DFT results

Crystal & Symmetry & System & Theory & me* [mₑ] \\
\hline
AgAlSc4Se8 & P-42m & - & r²SCAN & 2.94 \\
HfS5SeSn2 & Cm & - & LDA & 0.94 \\
ordered Al0.5Ga0.5N & P3m1 & - & PBEsol & 0.23 \\
Ga2PbSe2Te2 & Cccm & - & HISS & 0.26 \\
Ba5BiSbO2 & Cm & - & PBEsol & 0.74 \\
CaAlNO & Pca21 & - & r²SCAN & 0.39 \\
MgCdZnSe3 & P63mc & - & PBEsol & 0.10 \\
O6Si2Sn & C222 & (001) in-plane biaxial strain of +1.2% & rev-vdW-DF2 & 0.59 \\